Calculated properties

Formula, System, Theory, "Near-Fermi-level density of states (DOS, window half-width ≈ 0.2 eV) [states/eV per atom]", Fermi velocity averaged over the Fermi surface [10⁵ m/s], Strain-induced change in total energy [meV per atom], Shear component of the stress tensor [GPa]
anti-CdCl2-type diyttrium carbide, shear strain of +4.5% between the [11-20] and [1-100] directions, DFT-HSE06, 0.553, 2.396, 8.513, 2.619